First-principles data

crystal & case & method & remark & centroid of the second-lowest minority-spin Mo d band in the conduction band, measured from the valence band maximum [eV] & minimum of the second-lowest minority-spin Mo d-derived conduction-band level relative to the valence band maximum [eV] & top of the second-lowest minority-spin d level of Mo in the conduction band relative to E$_V$ [eV] & filling of the second-lowest minority-channel Mo d resonance in the conduction band [%] & Mo projection of the second-lowest Mo d level in the minority-spin conduction band [%] \\
\hline
rutile GeO$_2$ (P42/mnm) with Mo at 2.08% of the Ge positions and a dopant density of 7.5 × 10²⁰ /cm³ & periodic dopants in the neutral charge state, lattice vectors of the r2SCAN-relaxed undoped host, spin-orbit effects omitted & r²SCAN & not checked against measurements & 4.16 & 4.05 & 4.27 & 0.0 & 61 \\